Simulation summary

Within BLYP, hexagonal ZrVC$_2$ (zirconium vanadium carbide) in P6$_3$/mmc, hexagonal is found to have an enthalpy of formation of -0.61 eV/atom. Within DFT (PBEsol), rhombohedral BaAg$_2$Ga intermetallic in R$\bar{3}$m, rhombohedral is found to have an enthalpy of formation of -0.25 eV/atom.